formula  space group  system  functional  result  experimental value
ordered Hg₀.₁₂₅Zn₀.₈₇₅Se₀.₁₂₅Te₀.₈₇₅  Pm, #6  +2% uniaxial strain along [001], other dimensions held  GGA-PBEsol  computed min. direct gap 0.348 eV  -
wurtzite AlN  P63mc  -  GGA-PBEsol  elastic stiffness coefficient c33 355.5 GPa; elastic stiffness coefficient c44 111.7 GPa; Hill-averaged Poisson ratio 0.253; empirical Vickers hardness estimate 18.08 GPa; speed of sound (longitudinal, polycrystalline) 10.55 km s⁻¹; transverse wave speed cT in a polycrystalline solid 6.067 km s⁻¹  C33 395 GPa (wurtzite), C44 118 GPa, Poisson's ratio 0.25 (ceramic, hot-pressed), Knoop hardness 11.8 GPa (ceramic), longitudinal speed of sound 11354 m/s (wurtzite), transverse speed of sound 6333 m/s (wurtzite)